Calculated properties

## BaCaZn2Ge2 (P-3m1), neutral calcium vacancy (V_Ca), 24-atom supercell
DFT (r2SCAN) results
density of states within about 0.4 eV of the Fermi energy: 0.423 states/eV per atom

## Hf3ZrN2 (P-3m1), molybdenum at the zirconium position (Mo_Zr), 1/6 substitution
DFT (r2SCAN) results
density of states within about 0.4 eV of the Fermi energy: 0.580 states/eV per atom

## Fe3O4 (Fd-3m), zirconium at the iron position (Zr_Fe) (4-fold site), 4.17% Zr doping
TASK results
density of states within about 0.4 eV of the Fermi energy: 0.483 states/eV per atom
spin polarization around the Fermi energy: -100 %
total magnetization of the cell: 106 μB
highest spin moment of any atom: 4.222 μB

## Hf3Co4Ge4 (C2/m)
optB88-vdW results
density of states within about 0.4 eV of the Fermi energy: 0.684 states/eV per atom

## MgCu6O8 (Fm-3m), neutral O interstitial, 30-atom cell
MVS results
density of states within about 0.4 eV of the Fermi energy: 0.504 states/eV per atom

## Mn2Ge (P63/mmc)
WC results
density of states within about 0.4 eV of the Fermi energy: 0.919 states/eV per atom
spin polarization around the Fermi energy: -20.55 %
highest spin moment of any atom: 2.589 μB

## Sr2NiCuSb2 (P-6m2), neutral antimony vacancy (V_Sb) (next to 3 Cu), 24-atom supercell
TPSS results
remark: doubtful
density of states within about 0.4 eV of the Fermi energy: 0.420 states/eV per atom

## Rh15Ir2Pt19 (P-1), well-separated dopants
DFT (LDA) results
density of states within about 0.4 eV of the Fermi energy: 1.558 states/eV per atom

## VMo2S4 (P-1), tungsten at the molybdenum position (W_Mo), 1/8 substitution
hybrid DFT (HSE06) results
remark: doubtful: the cells may differ in a second way, such as a distortion that only some of them made, so their differences needn't come from the stated change
density of states within about 0.4 eV of the Fermi energy: 0.058 states/eV per atom
highest spin moment of any atom: 2.204 μB

## ZrMoSe3Te (P3m1)
rVV10 results
density of states within about 0.4 eV of the Fermi energy: 0.468 states/eV per atom

## Ca5Pd2Ge (Fmmm)
r2SCAN+rVV10 results
density of states within about 0.4 eV of the Fermi energy: 0.497 states/eV per atom

## Ta3B2 (P4/mbm)
DFT (r2SCAN) results
density of states within about 0.4 eV of the Fermi energy: 0.263 states/eV per atom

## CaGa3Al (I4mm), Ge substituting for Al, 1 in 9
r2SCAN+D3(BJ) results
density of states within about 0.4 eV of the Fermi energy: 0.218 states/eV per atom

## Hf4ZnAlN2 (P-6m2), neutral aluminum vacancy (V_Al), 32-atom supercell
v2-sregTM results
density of states within about 0.4 eV of the Fermi energy: 0.427 states/eV per atom

## Zr3SiN (Cmcm)
DFT-PBEsol results
density of states within about 0.4 eV of the Fermi energy: 0.500 states/eV per atom

## In2Ga2STe3 (R3m), neutral tellurium vacancy (V_Te) (next to 6 In), 32-atom supercell
DFT (LDA) results
density of states within about 0.4 eV of the Fermi energy: 0.372 states/eV per atom